PET-OMat-S (machine-learned potential) gives ScTaO4 (P-4m2) a volume per atom of 11 Å^3/atom.